r2SCAN meta-GGA run on TiAg2Cu3Al4 in Cm, Cd substituting for Ag (13-fold site), 1 in 6 finished: DOS within ~0.4 eV of EF = 0.476 states/eV per atom
HSE06+D3(BJ) run on trigonal TiHf2Te6 in P-3m1, #164 finished: DOS within ~0.4 eV of EF = 0.202 states/eV per atom
r2SCAN meta-GGA run on orthorhombic ordered In0.8Ga0.2Te0.8Se0.2 in Imm2, #44, neutral In-on-Te antisite defect (site 2 of 4), simulation box of 30 atoms finished: DOS within ~0.4 eV of EF = 0.347 states/eV per atom
DFT (PBEsol) run on monoclinic PtSeTe in P2_1/m, #11, (010) facet, film 3.9 angstroms in thickness finished: average nearest-neighbor distance = 2.467 Å, film thickness (nucleus to nucleus) = 1.792 Å, minimum nearest-neighbour distance = 2.411 Å